Crystal & Symmetry & System & Method & Remark & Result \\
\hline
cubic Nb & Im-3m & $\mathrm{Ta_{Nb}}$ center, supercell size: 108 sites & r2SCAN & - & Bader charge of Ta -0.15 e; shortest Ta-Nb distance 2.87 Å; displacement of Ta off the lattice site 0.00 Å; coordination number of Ta 8; relaxation volume 0.1 Å³; isotropic value of the elastic dipole tensor 0.2 eV \\
protonolysis reaction RhClI$_2$(g) + HI(g) → RhI$_3$(g) + HCl(g) & - & - & r²SCAN-D4//ωB97X-D3(BJ) & the same calculation in ωB97M-V missed its lab check on transition metals' reaction enthalpies; a ground state's spin is unsure & reaction enthalpy at 298 K -48.0 kJ/mol \\
hydroxyl-terminated hexagonal La$_2$O$_3$(0001) with a surface OH density of 10.0 nm⁻² & - & band of the bend of OH bonded to three La (mixed with the bend of OH bonded to Hf and two La; the 3rd highest in wavenumber of 4 such; 6 modes per cell) at the reacting site before the step O-H* + O-HfCl3* → (O)2HfCl2* + HCl (earlier: HfCl4 binds at O-H and loses Cl as HCl), lateral cell size 1.2 nm² & PBEsol & not checked against measurements; one of several forms of this termination; rough, from few k-points & infrared intensity (per cell, summed over both in-plane directions) 830 km/mol \\
bare AlN(10-10) & - & ordered monolayer of the phosphonic acid C11H25O3P (R-PO(OH)2 → RPO3H* + H*, R = undecyl, H* on a surface anion), 3.24 molecules per nm², 1 per cell & rev-vdW-DF2 & this kind of calculation missed its lab check; such tilts were far too large; protons moved, so the layer isn't quite the equation's product & tilt of the tails from the surface normal 55 degrees \\
Mg substituting for Sc at the Σ5 (310)[001] symmetric tilt grain boundary in L12 Al3Sc & - & 0.95 solute atoms per nm² & r²SCAN + Landauer transport & this method missed its lab check on pure metals' clean boundaries; may not be converged & specific resistance added to the clean boundary's -0.040 fΩ m²; specific resistance 1.75 fΩ m²; mean electron reflection probability 50.4 %; Landauer conductance per area 0.2874 ×10¹⁵ S/m² \\
amorphous Ga-Zn oxide (Ga:Zn = 1:5) & - & O atom (neighbours Ga at 1.84 Å (which has 4 O), Ga at 1.88 Å (4 O), Ga at 1.97 Å (3 O); 3.52 Å from the defect) at an O vacancy (charge 0; the missing O was bonded to 1 Ga and 3 Zn; nearest metals Ga at 1.6 Å, Zn at 1.7 Å, Zn at 2.6 Å, Zn at 2.8 Å and Ga at 3.2 Å), 1 eV broadening, energy scale calibrated to ZnO's measured peak & r²SCAN with half a core hole & not checked against measurements; a learned potential made the glass & peak cross-section of the O K-edge absorption (1st of 3 peaks) 0.91 Mb; peak cross-section of the O K-edge absorption (2nd of 3 peaks) 1.30 Mb; peak cross-section of the O K-edge absorption (3rd of 3 peaks) 0.95 Mb \\
InP (F-43m) with N on 6.25% of the P sites (1.2×10²¹ cm⁻³) & - & periodic array of neutral dopants, at the undoped r2SCAN+rVV10 lattice, no spin-orbit coupling & HSE06 on r²SCAN geometries & not checked against measurements & shift of the valence band edge on doping (aligned at the host's cores) -0.055 eV; spectral weight kept by the valence band edge 93 %; share of the valence band edge on N 2.8 %; shift of the conduction band edge on doping (aligned at the host's cores) -0.579 eV; spectral weight kept by the conduction band edge 80 %; share of the conduction band edge on N 5.5 % \\
SeOF$_2$ crystal & - & molecular crystal, space group Pca21, 4 formula units per primitive cell & PBE0-D4//rev-vdW-DF2 & the same calculation in rev-vdW-DF2 missed its lab check on differences between like compounds; melting and decomposition are ignored; the crystal's bond lengths may be wrong, to judge by measurements & log10 of the vapor pressure in Pa (-50 °C) -1.7; log10 of the vapor pressure in Pa (0 °C) 1.3; log10 of the vapor pressure in Pa (25 °C) 2.4; log10 of the vapor pressure in Pa (50 °C) 3.3; sublimation temperature at a vapor pressure of 1 Torr 292 K \\